DFT results

LaYIn2Sc4Te4 (I4mm) by PET-OMAD-S (machine-learned potential) (remark: doubtful: the cell and its end members may not have kept one structure) => ΔH_mix relative to YInSc2Te2 (P4mm) and LaInSc2Te2 (P4mm) 3.216 meV per atom